DFT results

formula  space group  system  method  remark  result
orthorhombic UWC2  #62  -  SCAN+rVV10  doubtful: it includes the strain energy of another functional's geometry  formation energy -0.3 eV/atom
Ag2In4AsPTe4  C222  -  PET-OMAD-S (machine-learned potential)  -  formation energy -0.2 eV/atom
monoclinic ordered Cd0.375Hg0.625Te  #8  neutral Te vacancy (site 5 of 8), 32-atom supercell  DFT-r2SCAN  -  theoretical widest gap near the Fermi level 0.468 eV; theoretical gap between filled and empty levels 0.468 eV
monoclinic LaFeSi2  #11  -  HISS  -  density of states within about 0.4 eV of the Fermi level 0.337 states/eV per atom
(10-10) trigonal BaY2S3 surface  #164  3.4 Å thick  DFT-HSE06  -  density of states within about 0.2 eV of the Fermi level 0.662 states/eV per atom
Sc2InSe  R-3m  (11-20) surface, 7.3 Å film  HISS  -  work function 3.3 eV
rhombohedral LiRuO3  #167  Na dopant on a Li site, site fraction 1/8  DFT-r2SCAN  -  lattice constant a 5.101 Å; lattice constant c 12.98 Å; change in volume per atom 1.484 %
Y4ZnAl3  P4/mmm  Hf substituting for Y (next to 4 Al and 4 Zn), 6.25% Hf  DFT-r2SCAN  -  lattice constant a 3.473 Å; lattice constant c 15.18 Å; mean distance from the doped site to its 8 nearest neighbours 2.862 Å; change in volume per atom -1.380 %